gaseous IrI3, name: iridium triiodide by binary-encounter-Bethe (BEB) theory on G0W0 levels//ωB97X-D3(BJ) (remark: not checked against measurements; a ground state's spin is unsure) => total electron-impact ionization cross section at 10 eV 0.872 Å², total electron-impact ionization cross section at 12 eV 3.18 Å², total electron-impact ionization cross section at 15 eV 7.69 Å², total electron-impact ionization cross section at 20 eV 13.4 Å², total electron-impact ionization cross section at 30 eV 19.8 Å², total electron-impact ionization cross section at 50 eV 23.5 Å²
monoclinic ZrO2(010) between TiN(001) electrodes, N atom (bonded to 5 Ti at 2.03 to 2.20 Å; 2.9 Å from the defect's centre; in the electrode's outer plane) at O on N's site (in the electrode's outer plane) in a stack by r²SCAN (remark: one small model of the interface; the stack has a lower, rebuilt form; the stack's own moments are left out) => Bader atomic charge QB(N) in the electronic ground state -1.70 e